DFT results

According to PBEsol, the neutral H vacancy (site 2 of 3) in CsB<sub>3</sub>H<sub>8</sub> (cesium octahydrotriborate) [Cmcm] (72-atom supercell) has a net spin magnetic moment per cell of 1 μ_B and a largest local magnetic moment (spin contribution) of 0.103 μ_B. At the vdW-DF-cx level, N replacing C (5-fold site) in ordered Cs<sub>0.5</sub>Na<sub>0.5</sub>C [Pbcm] (1 in every 16 substituted) (remark: doubtful: it includes the strain energy of another functional's geometry) shows a substitution energy of -0.81 eV. According to HSE06, Cu replacing Mg in Mg<sub>2</sub>InSbN<sub>4</sub> [Pmn2<sub>1</sub>] (1 in every 8 substituted) has a theoretical largest gap near E<sub>F</sub> of 1.938 eV, a theoretical energy separation between the highest filled and lowest empty states of 1.938 eV, a net spin magnetic moment per cell of 1 μ_B and a largest local magnetic moment (spin contribution) of 0.679 μ_B. At the HSE12s level, Nb<sub>2</sub>CrFe<sub>3</sub> [R-3m] (remark: doubtful: it relaxed to a cell whose proportions differ from the given one's by over 8%) shows a D(E) averaged from about 0.4 eV below to about 0.4 eV above E<sub>F</sub> of 0.703 states/eV per atom. At the HSE06 level, a neutral N interstitial defect in ordered Mg<sub>7</sub>In<sub>0.5</sub>Ga<sub>0.5</sub> [P4/mmm] (64-atom supercell) (remark: doubtful) shows a D(E) averaged from about 0.4 eV below to about 0.4 eV above E<sub>F</sub> of 0.322 states/eV per atom. At the r2SCAN level, the (001) surface of Hf2Nb2C3 [C2/m] (10.7 Å film) shows a D(E) averaged from about 0.2 eV below to about 0.2 eV above E<sub>F</sub> of 0.517 states/eV per atom. At the r2SCAN level, a HfTiNbSn(110) slab [P4mm] (film 12.3 angstroms in thickness) shows a work function φ of 4.42 eV. At the LDA level, Ni3ZnC [Pm-3m] shows a D(E) averaged from about 0.4 eV below to about 0.4 eV above E<sub>F</sub> of 0.710 states/eV per atom. At the r2SCAN level, a SrVZnF<sub>6</sub>(11-20) slab [P312] (film 8.1 angstroms in thickness) shows an E<sub>vac</sub> − E<sub>VBM</sub> of 3.79 eV. At the PBEsol level, the neutral Sc vacancy in Sc<sub>3</sub>Zr<sub>3</sub>FeBi<sub>2</sub> [P-62m] (27-atom supercell) shows a D(E) averaged from about 0.4 eV below to about 0.4 eV above E<sub>F</sub> of 1.101 states/eV per atom. According to BEEF-vdW, Sc replacing Ti in L21 TiPd<sub>2</sub>Al (1 in every 8 substituted) has a D(E) averaged from about 0.4 eV below to about 0.4 eV above E<sub>F</sub> of 0.752 states/eV per atom. According to mBEEF, a (001) surface slab of Co<sub>2</sub>Pt (ca. 11 Å thick, outermost cobalt exchanged for rhodium) (remark: doubtful) has a D(E) averaged from about 0.2 eV below to about 0.2 eV above E<sub>F</sub> of 0.979 states/eV per atom and a spin polarization near the Fermi level of -57.34 %. At the LDA level, Zr<sub>5</sub>MnSb<sub>2</sub> [I4/mcm] shows a D(E) averaged from about 0.4 eV below to about 0.4 eV above E<sub>F</sub> of 1.011 states/eV per atom, a spin polarization near the Fermi level of 10.78 % and a largest local magnetic moment (spin contribution) of 1.296 μ_B. According to HSE06+D3, a freestanding sheet of ordered Hf<sub>0.4</sub>Zr<sub>0.6</sub>Se<sub>2</sub> [C2/m] (1-layer-thick film) has a theoretical energy band gap of 1.21 eV. At the SevenNet-0 (machine-learned potential) level, Sn replacing Mg in MgZrCo<sub>4</sub> [F-43m] (1 in every 4 substituted) shows a substitution energy of -0.13 eV. At the HSE06 level, ordered RbNaCuSb<sub>0.5</sub>P<sub>0.5</sub> [Pm] shows a cell volume per atom of 27.1 Å³/atom. According to PET-OMAD-S (machine-learned potential), Ti<sub>10</sub>Sn<sub>7</sub> [P-31m] has a cell volume per atom of 18.6 Å³/atom. At the r2SCAN level, a Ta<sub>6</sub>Mo<sub>5</sub>Co(001) slab [Immm] (film 20.2 angstroms in thickness) shows a theoretical energy band gap of 0.00 eV. At the r²SCAN-L level, Mo replacing Sn in Cu3Au-type Pd<sub>3</sub>Sn (1 in every 8 substituted) (remark: doubtful: the moment doesn't fit the electron count, so bands are partly filled on this k-mesh) shows a net spin magnetic moment per cell of 1.851 μ_B and a largest local magnetic moment (spin contribution) of 1.352 μ_B. According to PBEsol, Fe replacing Co in MnCo<sub>2</sub>Al [Fm-3m] (1 in every 16 substituted) (remark: doubtful) has a D(E) averaged from about 0.4 eV below to about 0.4 eV above E<sub>F</sub> of 0.706 states/eV per atom, a spin polarization near the Fermi level of 71.34 %, a net spin magnetic moment per cell of 31.05 μ_B and a largest local magnetic moment (spin contribution) of 2.606 μ_B. According to B3LYP, a neutral Mg antisite on the La site in MgLa<sub>2</sub>GeO<sub>6</sub> [R-3] (30-atom supercell) has a theoretical largest gap near E<sub>F</sub> of 5.410 eV, a net spin magnetic moment per cell of 1 μ_B and a largest local magnetic moment (spin contribution) of 0.121 μ_B. According to r2SCAN, ordered CdS<sub>0.5</sub>Se<sub>0.5</sub> [R3m] has a unit cell dimension a of 4.248 angstrom, a unit-cell parameter c of 20.84 angstrom, a mass per unit volume of 5.137 g/cm3, an average nearest-neighbor distance of 2.575 angstrom and an average distance d<sub>avg</sub> from Cd to the 4 nearest atoms of 2.604 angstrom. At the HSE06 level, Te replacing Br (site 2 of 2) in FeZrBr<sub>6</sub> [C2/m] (1 in every 24 substituted) (remark: doubtful: it includes the strain energy of another functional's geometry) shows a substitution energy of 2.41 eV. At the r2SCAN level, Rh replacing Be in B3 beryllium sulfide (1 in every 27 substituted) shows a unit cell dimension a of 4.894 angstrom, a mean dopant–neighbour distance over the 4 closest atoms of 2.311 angstrom and an atomic volume change ΔΩ/Ω<sub>0</sub> of 1.580 %. According to PET-OMAD-S (machine-learned potential), Hf<sub>5</sub>TaAg<sub>2</sub> [P-4m2] has a cell volume per atom of 19.5 Å³/atom. At the HSE06 level, V<sub>2</sub>Co<sub>2</sub>PtNi<sub>3</sub> [I4mm] shows a theoretical energy band gap of 0.00 eV. According to PBEsol, Ba<sub>2</sub>Sr<sub>3</sub>In<sub>5</sub>Sn [P-6m2] has a D(E) averaged from about 0.4 eV below to about 0.4 eV above E<sub>F</sub> of 0.457 states/eV per atom. According to PBEsol, Mg<sub>6</sub>FePd<sub>5</sub>In<sub>2</sub> [C2/m] (intermediate pair) has a D(E) averaged from about 0.4 eV below to about 0.4 eV above E<sub>F</sub> of 0.504 states/eV per atom, a spin polarization near the Fermi level of -29.51 %, a net spin magnetic moment per cell of 3.582 μ_B, a largest local magnetic moment (spin contribution) of 2.081 μ_B and a defect–defect interaction energy (negative if attractive) of 0.103 eV. At the SOGGA level, CaY<sub>4</sub>Pt<sub>5</sub> [P4/mmm] shows a theoretical energy band gap of 0.00 eV. At the r2SCAN level, ordered Ta<sub>0.25</sub>Nb<sub>0.75</sub>As<sub>0.5</sub>P<sub>0.5</sub> [C2] shows a unit cell dimension a of 4.799 angstrom, a length of lattice vector b of 11.60 angstrom, a unit-cell parameter c of 4.799 angstrom and a β (conventional cell) of 90.54 degrees. According to LDA, the neutral O vacancy in Ba<sub>7</sub>Bi<sub>3</sub>O<sub>2</sub> [I4/mmm] (relative to the pure elements, supercell of 24 atoms) (remark: doubtful: it includes the strain energy of another functional's geometry) has an energy of formation of 6.90 eV. At the HSE06 level, a (010) surface slab of Hf<sub>2</sub>ZrIn<sub>3</sub> (~13 Å thick ({110} of the parent tetragonal lattice), outermost In replaced by Ga) shows a theoretical energy band gap of 0.00 eV.